Within PBEsol ΔSCF on r2SCAN+rVV10 geometries, a surface Pt atom (bonded to 9 Pt, and to C and Mo of the adsorbate; 0.1 Å above the adsorbate-free surface's top heavy atom; one of 2 alike) beside reacted Mo(CO)6 (split into C5MoO5 (on Pt) and CO (on Pt)) on Pt(111) (clean surface) (at a coverage of 0.94/nm²) (remark: its lab check passed, but had no case like this; other products may be lower) is found to have a core-level Pt 4f7/2 binding energy (from the Fermi level, calibrated to one measured line) of 71.31 eV and a core-level Pt 4f7/2 binding-energy shift (relative to the substrate's own line) of 0.25 eV.